Computed values

Calculations on a single Sn adatom on a bare wurtzite ZnO (10-10) slab with HSE06//r2SCAN+rVV10 (remark: the same calculation in r2SCAN+rVV10 missed its lab check on barriers; the adatom is metastable, as it's lower once it enters or rearranges the surface; assumes that the spin changes freely along the path) yield an activation energy for adatom hopping along the easiest direction of 0.425 eV and a hopping diffusion barrier E_hop along the next-easiest direction after the easiest of 1.374 eV. With r2SCAN+rVV10, we obtain for Ga/TiN(111) (Ti-terminated, clean), single adatom (remark: this method missed its lab check on barriers; the program warned about an electronic state; the slab's magnetism may be an artefact) an activation energy for adatom hopping along the easiest direction of 0.188 eV.